1. LiCrP$_{2}$O$_{7}$ [P2$_{1}$, monoclinic], temp. 300 K: r²SCAN+U cubic anharmonic force as a percentage of the harmonic force at classical thermal displacements 13, 4ph percentage of the scattering rate of heat-carrying modes 13, coherence contribution to lattice thermal conductivity in percent 6
2. BaAl2P2 [P21/c]: r²SCAN phonon free energy F$_{ph}$(50 K) 42 meV per atom, phonon free energy F$_{ph}$(100 K) 39 meV per atom, phonon free energy F$_{ph}$(200 K) 23 meV per atom, phonon free energy F$_{ph}$(298 K) -2 meV per atom, phonon free energy F$_{ph}$(600 K) -119 meV per atom, phonon free energy F$_{ph}$(1000 K) -333 meV per atom